rev-vdW-DF2//r²SCAN+rVV10 gives SiMe3(NMe2) adsorbed on Si0.5Ge0.5(100), with OH on each dimer's Si and H on its Ge, on alternate sides of the row (coverage 0.82 per nm², intact) (remark: not checked against measurements; one random arrangement of the alloy) an adsorption energy E_ads (negative = exothermic) of -0.83 eV. PBE0-D3(BJ)/SMD//B3LYP-D4 gives the aqueous cleavage of the As-O bond of As(OH)2-OAs(OH)2 (a cluster model of the native oxide of a III-V compound of As) by H2O2 (keeping its O-O bond) (3 further explicit waters, etchant at 1 mol/L, an alternative to the lowest path found, associative path) (remark: this method missed its lab check) a Δ‡G at 25 °C (greatest increase from the reactants or any preceding local minimum) of 96.6 kJ/mol. DD-r²SCAN predicts that cobalt at an interstitial site (Co_i) in m-HfO2 (net spin 1 μB at charge +2 and 2 μB at charge +1) (remark: a lower electronic state was found; the host also self-traps holes; such values missed their lab check) has a PL band width W(0 K) for hole capture by the +1 state of 0.60 eV. DFT-r2SCAN gives a Zn atom (bonded to 4 O; to 5 O without the defect; 3.86 Å from the defect) at interstitial H (charge -1; as H on metal; nearest metals Ga at 1.5 Å, Ga at 1.9 Å, Ga at 3.1 Å, Ga at 3.6 Å and In at 3.8 Å) in amorphous indium gallium zinc oxide with an atomic ratio of In:Ga:Zn = 2:3:1 (remark: such values missed their lab check; a learned potential made the glass; usually not the lowest form at this charge; includes a lasting rearrangement of the glass) an electric quadrupole interaction constant C_Q(⁶⁷Zn) of -25.9 MHz and a quadrupole asymmetry parameter η of 0.83. r²SCAN-D4//ωB97X-D3(BJ) gives the gas-phase dissociative ionization e⁻ + Ru(MeCp)(dmpd) → Ru(dmpd) + MeCp⁺ + 2 e⁻ (dmpd: 2,4-dimethylpentadienyl) (remark: not checked against measurements; a ground state's spin is unsure) a thermodynamic energy threshold E_thr at 0 K of 13.01 eV. RPBE-D3//r²SCAN+rVV10 predicts that SiH3(NiPr2) adsorbed on 4H-SiC(0001), with one H on each top Si atom (coverage 1.02 per nm², intact) (remark: not checked against measurements) has an adsorption energy E_ads (negative = exothermic) of -0.44 eV. r²SCAN-D4//ωB97X-D3(BJ) predicts that the gas-phase dissociative electron attachment e⁻ + GeCl3(NEtMe) → GeCl3⁻ + NEtMe (remark: not checked against measurements) has a thermodynamic energy threshold E_thr at 0 K of -0.99 eV. r²SCAN+rVV10 gives polar orthorhombic (Pca21) ZrO2 with Ce on 6.25% of the cation sites ((001) film at +3% biaxial strain, one quasi-random Zr30Ce2O64 cell) an average AIM (Bader) charge of Ce of 2.42 e, an average AIM (Bader) charge of Zr of 2.69 e and an average AIM (Bader) charge of O of -1.34 e. LAK on r²SCAN geometries gives Sn-doped SiGe (F-43m, 8.7×10²⁰ cm⁻³, 3.7% of Ge sites substituted) (ordered alloy, periodic array of neutral dopants, at the undoped r2SCAN lattice, no spin-orbit coupling) (remark: the same calculation in HSE06 missed its lab check) a theoretical doped-minus-undoped band gap difference using the host-like band edges of -0.035 eV. RPBE-D3//r²SCAN+rVV10 gives SiMe3(OEt) adsorbed on amorphous Al2O3 with 7.2 OH per nm² (coverage 0.90 per nm², intact) (remark: not checked against measurements; one small patch, and a learned potential made the glass; the surface is metastable, as it has a lower form) an adsorption energy E_ads (negative = exothermic) of -1.10 eV. rev-vdW-DF2 predicts that CH2CCH2* on the N-terminated ε-TaN(10-11) surface (remark: this method missed its lab check on binding energies) has a Gibbs free energy change on adsorption (harmonic) at 200 °C and 10 Pa of -2.09 eV, a Gibbs free energy change on adsorption (harmonic) at 300 °C and 10 Pa of -1.80 eV and a Gibbs free energy change on adsorption (harmonic) at 400 °C and 10 Pa of -1.52 eV. r²SCAN-D4//ωB97X-D3(BJ) predicts that the gas-phase dissociative electron attachment e⁻ + InCl2(StBu) → InCl(StBu)⁻ + Cl (remark: not checked against measurements) has a thermodynamic energy threshold E_thr at 0 K of 1.03 eV. DFT-HSE06 gives near-interface regular Hf–O bond, a-HfO2 on a-InGaZn4O7 (0.9 Å into the amorphous HfO2 from interface 1, total charge 0, reaction: Hf-O + H2 → Hf-H + H-O) (remark: one path at one site in one model; not checked against measurements) a reverse barrier of 0.94 eV. HSE06 ΔSCF on r²SCAN geometries predicts that Mg on Si's site next to S on O's site in alpha-quartz SiO2 [P3221] (charge 0, atom: O with 1 Si at 1.68 Å, 1 S at 1.74 Å and 1 Mg at 2.06 Å, 1.3 Å from the defect) (remark: such values missed their lab check) has a change in oxygen 1s binding energy from its perfect-crystal value of 0.77 eV. r²SCAN+rVV10 gives the reaction O-H* + MoCl5 → O-MoCl4* + HCl at a full inhibitor layer of aniline (bound by aniline + OH* → C6H6N* + H2O; 4.2 per nm²), less one molecule per cell, on native copper oxide modeled as Cu2O(100) with 5.6 bridging OH nm⁻² (1.43 nm² cell) (remark: an unconfirmed saddle) a transition-state H–Cl distance (reacting atoms) of 1.34 Å, a transition-state Mo–O distance (reacting atoms) of 1.96 Å, a transition-state O–H distance (reacting atoms) of 1.72 Å and a transition-state Mo–Cl distance (reacting atoms) of 2.71 Å. LAK on r²SCAN geometries gives an O atom (bonded to 3 In and 1 Zn; 2.91 Å from the defect) at an O vacancy (charge 0; the missing O was bonded to 2 In and 2 Zn; nearest metals Zn at 2.1 Å, In at 2.3 Å, Zn at 2.3 Å, In at 2.5 Å and Zn at 2.9 Å) in amorphous In-Ga-Zn oxide (In:Ga:Zn = 5:1:6) (remark: such values missed their lab check; a learned potential made the glass; it may ionize in a larger cell) a ¹⁷O quadrupole coupling C_Q (eQV_zz/h) of -1.94 MHz.